CuAu-I In$_{0.5}$Al$_{0.5}$As
functional: r²SCAN and r²SCAN+rVV10
ordinary refractive index: 3.129
refractive index n$_c$ (E ∥ c): 3.130